Compound & Space group & Functional & Density [g/cm³] & Energy above competing phases [meV/atom] & Cohesive energy [eV/atom] & States at Fermi level [per eV per atom] \\
\hline
intermetallic Zr4CoBi2 & I4/mcm & r²SCAN+rVV10 & 8.75 & 25 & 5.26 & 0.46 \\